Calculated properties

Crystal, Symmetry, System, Theory, Density of states within about 0.2 eV of the Fermi level [states/eV per atom]
Ca2 N1 Sn1 Zn1, #123, in the unit cell of Ca2MgSnN, AM05, 0.557